## Fe2Ni5Rh5 [C2/m]
r²SCAN results
occupation n_3d per Fe atom: 6.5
occupied Fe 3d band center relative to the Fermi level: -3.45 eV
occupation n_3d per Ni atom: 8.7
occupied Ni 3d band center relative to the Fermi level: -2.16 eV
occupation n_4d per Rh atom: 8.3
occupied Rh 4d band center relative to the Fermi level: -2.94 eV

## La2NiIn [P4/mmm]
r²SCAN results
occupation n_5s per In atom: 1.2
occupied In 5s band center relative to the Fermi level: -5.31 eV
occupation n_5p per In atom: 2.0
occupied In 5p band center relative to the Fermi level: -1.57 eV

## HgIrBr6 [C2/m]
r²SCAN+rVV10 results
occupation n_5d per Hg atom: 10
occupied Hg 5d band center relative to the Fermi level: -6.32 eV
occupation n_5d per Ir atom: 7.4
occupied Ir 5d band center relative to the Fermi level: -2.98 eV
occupation n_4p per Br atom: 5.3
occupied Br 4p band center relative to the Fermi level: -2.44 eV

## PdCrTiO6 [P42nm]
r²SCAN results
occupation n_2p per O atom: 4.8
DOS-weighted average of E − E_VBM over occupied O 2p states: -3.67 eV

## RhPd2Zn3Ga3 [P-62m]
r²SCAN results
occupation n_4d per Rh atom: 8.4
occupied Rh 4d band center relative to the Fermi level: -2.93 eV
occupation n_4d per Pd atom: 9.4
occupied Pd 4d band center relative to the Fermi level: -3.51 eV
occupation n_3d per Zn atom: 10
occupied Zn 3d band center relative to the Fermi level: -7.58 eV

## C11H16O8 [P21]
r²SCAN+rVV10 results
occupation n_2p per C atom: 2.5
DOS-weighted average of E − E_VBM over occupied C 2p states: -5.67 eV
occupation n_1s per H atom: 0.6
DOS-weighted average of E − E_VBM over occupied H 1s states: -5.73 eV
occupation n_2p per O atom: 4.6
DOS-weighted average of E − E_VBM over occupied O 2p states: -4.02 eV

## Y3Rh2Ir7 [R-3m]
r²SCAN results
occupation n_4d per Y atom: 2.0
occupied Y 4d band center relative to the Fermi level: -2.85 eV
occupation n_4d per Rh atom: 8.3
occupied Rh 4d band center relative to the Fermi level: -2.69 eV
occupation n_5d per Ir atom: 7.9
occupied Ir 5d band center relative to the Fermi level: -3.15 eV

## Ca2NiCu3Sb4 [P-4m2]
r²SCAN results
occupation n_5p per Sb atom: 4.0
occupied Sb 5p band center relative to the Fermi level: -3.57 eV

## Bi3TaO7 [P-1]
r²SCAN results
occupation n_2p per O atom: 5.0
DOS-weighted average of E − E_VBM over occupied O 2p states: -2.72 eV

## PuSeF [P21/m]
r²SCAN results
occupation n_6d per Pu atom: 1.3
DOS-weighted average of E − E_VBM over occupied Pu 6d states: -3.79 eV
occupation n_5f per Pu atom: 5.3
DOS-weighted average of E − E_VBM over occupied Pu 5f states: -0.99 eV
occupation n_4p per Se atom: 4.5
DOS-weighted average of E − E_VBM over occupied Se 4p states: -2.61 eV

## Hf2V3Si4 [P21/c]
r²SCAN results
occupation n_5d per Hf atom: 3.3
occupied Hf 5d band center relative to the Fermi level: -3.09 eV
occupation n_3d per V atom: 4.1
occupied V 3d band center relative to the Fermi level: -2.15 eV
occupation n_3p per Si atom: 3.0
occupied Si 3p band center relative to the Fermi level: -3.97 eV

## (CS2)(S12) [R-3m]
r²SCAN+rVV10 results
occupation n_2p per C atom: 3.1
occupation n_3p per S atom: 4.1
DOS-weighted average of E − E_VBM over occupied S 3p states: -3.21 eV

## Ni3IrGe2 [Pmc21]
r²SCAN results
occupation n_3d per Ni atom: 8.9
occupied Ni 3d band center relative to the Fermi level: -2.08 eV
occupation n_5d per Ir atom: 8.1
occupied Ir 5d band center relative to the Fermi level: -3.43 eV
occupation n_4s per Ge atom: 1.4
occupied Ge 4s band center relative to the Fermi level: -10.21 eV

## Ca2GaSn [P21/m]
r²SCAN results
occupation n_4s per Ga atom: 1.5
occupied Ga 4s band center relative to the Fermi level: -5.78 eV
occupation n_4p per Ga atom: 2.9
occupied Ga 4p band center relative to the Fermi level: -1.59 eV
occupation n_5s per Sn atom: 1.5
occupied Sn 5s band center relative to the Fermi level: -7.17 eV

## Rb2PtClF3 [Amm2]
r²SCAN results
occupation n_2p per F atom: 5.7
DOS-weighted average of E − E_VBM over occupied F 2p states: -4.38 eV

## La2YTe4 [I-42d]
r²SCAN+rVV10 results
occupation n_5p per Te atom: 4.5
occupied Te 5p band center relative to the Fermi level: -4.00 eV

## hcp lanthanum metal
r²SCAN results
occupation n_5d per La atom: 2.3
occupied La 5d band center relative to the Fermi level: -0.88 eV
occupation n_4f per La atom: 0.1
occupied La 4f band center relative to the Fermi level: -0.55 eV

## Na3Mn2TiSe6 [C2/m]
r²SCAN results
occupation n_3d per Mn atom: 5.3
occupied Mn 3d band center relative to the Fermi level: -3.27 eV
occupation n_3d per Ti atom: 2.5
occupied Ti 3d band center relative to the Fermi level: -2.94 eV
occupation n_4p per Se atom: 4.9
occupied Se 4p band center relative to the Fermi level: -2.81 eV

## C20H13ClO3 [P-1]
r²SCAN+rVV10 results
occupation n_2p per C atom: 2.8
DOS-weighted average of E − E_VBM over occupied C 2p states: -4.43 eV
occupation n_1s per H atom: 0.7
DOS-weighted average of E − E_VBM over occupied H 1s states: -5.33 eV
occupation n_2p per O atom: 4.5
DOS-weighted average of E − E_VBM over occupied O 2p states: -3.65 eV

## ScBr2Cl [C2/m]
r²SCAN+rVV10 results
occupation n_3d per Sc atom: 1.5
occupation n_4p per Br atom: 5.4
DOS-weighted average of E − E_VBM over occupied Br 4p states: -1.52 eV
occupation n_3p per Cl atom: 5.4
DOS-weighted average of E − E_VBM over occupied Cl 3p states: -2.29 eV

## K7O2IBr2 [I4/mmm]
r²SCAN+rVV10 results
occupation n_4p per Br atom: 5.7
DOS-weighted average of E − E_VBM over occupied Br 4p states: -4.04 eV

## La5Ni2In [I4/mcm]
r²SCAN results
occupation n_5d per La atom: 2.3
occupied La 5d band center relative to the Fermi level: -1.49 eV
occupation n_4f per La atom: 0.2
occupied La 4f band center relative to the Fermi level: -1.17 eV
occupation n_3d per Ni atom: 8.8
occupied Ni 3d band center relative to the Fermi level: -1.91 eV

## SbNS2F6 [C2/m]
r²SCAN+rVV10 results
occupation n_5s per Sb atom: 0.6
DOS-weighted average of E − E_VBM over occupied Sb 5s states: -8.15 eV
occupation n_5p per Sb atom: 0.8
DOS-weighted average of E − E_VBM over occupied Sb 5p states: -5.01 eV
occupation n_2p per N atom: 2.9
DOS-weighted average of E − E_VBM over occupied N 2p states: -5.21 eV

## W2Mn5AlB2 [P4/mbm]
r²SCAN results
occupation n_2p per B atom: 2.7
occupied B 2p band center relative to the Fermi level: -4.46 eV

## ScZrCu4Al2 [P4/mmm]
r²SCAN results
occupation n_3d per Sc atom: 2.1
occupied Sc 3d band center relative to the Fermi level: -2.42 eV
occupation n_4d per Zr atom: 3.4
occupied Zr 4d band center relative to the Fermi level: -2.68 eV
occupation n_3d per Cu atom: 9.7
occupied Cu 3d band center relative to the Fermi level: -3.63 eV

## Cs2PdBrCl5 [I4mm]
r²SCAN+rVV10 results
occupation n_3p per Cl atom: 5.4
DOS-weighted average of E − E_VBM over occupied Cl 3p states: -1.52 eV

## Mg2MnPt9 [P4/mmm]
r²SCAN results
occupation n_3d per Mn atom: 5.5
occupied Mn 3d band center relative to the Fermi level: -2.92 eV
occupation n_5d per Pt atom: 9.0
occupied Pt 5d band center relative to the Fermi level: -3.40 eV

## Ag6Mo10O33 [P-1]
r²SCAN results
occupation n_4d per Ag atom: 9.8
DOS-weighted average of E − E_VBM over occupied Ag 4d states: -1.30 eV
occupation n_4d per Mo atom: 3.4
DOS-weighted average of E − E_VBM over occupied Mo 4d states: -4.91 eV
occupation n_2p per O atom: 4.7
DOS-weighted average of E − E_VBM over occupied O 2p states: -3.40 eV

## Ta4BSe5 [C2/m]
r²SCAN results
occupation n_5d per Ta atom: 3.8
occupied Ta 5d band center relative to the Fermi level: -3.55 eV
occupation n_2p per B atom: 2.6
occupied B 2p band center relative to the Fermi level: -3.95 eV
occupation n_4p per Se atom: 4.4
occupied Se 4p band center relative to the Fermi level: -3.74 eV

## cubic Rb2KGaF6
r²SCAN results
occupation n_4p per Rb atom: 6.0
DOS-weighted average of E − E_VBM over occupied Rb 4p states: -7.02 eV
occupation n_3p per K atom: 6.0
DOS-weighted average of E − E_VBM over occupied K 3p states: -9.03 eV
occupation n_4s per Ga atom: 0.4
DOS-weighted average of E − E_VBM over occupied Ga 4s states: -4.15 eV

## YCoIrGe2 [I-4m2]
r²SCAN results
occupation n_4d per Y atom: 2.1
occupied Y 4d band center relative to the Fermi level: -2.93 eV
occupation n_3d per Co atom: 7.9
occupied Co 3d band center relative to the Fermi level: -1.88 eV
occupation n_5d per Ir atom: 8.1
occupied Ir 5d band center relative to the Fermi level: -3.49 eV

## Sc2PdZn [Fm-3m]
r²SCAN results
occupation n_3d per Sc atom: 1.9
occupied Sc 3d band center relative to the Fermi level: -1.93 eV
occupation n_4d per Pd atom: 9.3
occupied Pd 4d band center relative to the Fermi level: -3.62 eV
occupation n_3d per Zn atom: 9.9
occupied Zn 3d band center relative to the Fermi level: -7.38 eV